Co3AuSi6 [R-3m] by r²SCAN => formation enthalpy -0.3 eV per atom
Ga4Zn [P-421c] by r²SCAN => formation enthalpy 0.1 eV per atom
V6Mo5Rh [Immm] by r²SCAN => formation enthalpy -0.2 eV per atom
Ra2BeSb2 [Ibam] by r²SCAN+rVV10 => formation enthalpy -0.8 eV per atom
RbPdPuS3 [P21/m] by r²SCAN+rVV10 => formation enthalpy -1.4 eV per atom
WK2OCl5 [I4mm] by r²SCAN+U+rVV10 => formation enthalpy -1.8 eV per atom
Mn3NiIr4 [Pmmm] by r²SCAN => formation enthalpy -0.3 eV per atom
Zn5Ag6Mg [Immm] by r²SCAN => formation enthalpy -0.1 eV per atom
RbB3O5 [P212121] by r²SCAN => formation enthalpy -2.6 eV per atom
BiY3S6 [P21/m] by r²SCAN => formation enthalpy -1.9 eV per atom
VPt2S6 [P-1] by r²SCAN+rVV10 => formation enthalpy -0.6 eV per atom
Sn4IrNi3Sc2 [P-4m2] by r²SCAN => formation enthalpy -0.3 eV per atom